First-principles data

Ni₅Si in Cmmm by PBEsol+SOC -> theoretical band gap 0.00 eV
In₂MgSe₄ in I4̄2m by DD-r2SCANH -> theoretical band gap 2.44 eV